When a top Al atom (originally bonded to 3 F and 3 O) carrying 1 Cl (the surface has 1 F fewer) on F-terminated α-Al<sub>2</sub>O<sub>3</sub>(0001) (10.2 F/nm²) (1.37 nm² cell of a rebuilt version of the surface) is calculated with r2SCAN+rVV10 (remark: the starting site has a lower form; the surface has many rebuilt forms, and lower ones may exist), the atoms-in-molecules (AIM) Bader charge of Al is 2.60 e, the outward shift of the Al atom is -0.10 Å, the bond length from the Al atom to its nearest bonded surface atom is 1.73 Å and the number of remaining Al–surface bonds is 5.